[PBEsol] Sn2Ge5Si (P3m1), +3% uniaxial strain along [0001]: theoretical energy gap = 0.00 eV
[HSE06] In3AgP2Se2 (P-4m2): theoretical energy gap = 0.98 eV
[QSGW] Al2ZnSiN4 (Pm): theoretical energy gap = 5.11 eV
[r2SCAN] Al2SSe2 (Cc), using the Ga2SSe2 cell parameters: theoretical energy gap = 3.22 eV
[WC] θ-TaN (P-6m2): theoretical energy gap = 0.00 eV [experiment: TaN (ε, hexagonal B35): band gap 0 eV (a metal, no gap)]
[HSE06] AlBN2 (P-4m2), (110) biaxial strain, ε_∥ = +1.5%, ε_⊥ = 0: theoretical energy gap = 4.43 eV
[mTASK] HgZn2SeTe2 (P2): theoretical energy gap = 0.36 eV
[HSE06] CuFeN (P4/nmm), at 12 GPa: theoretical energy gap = 0.00 eV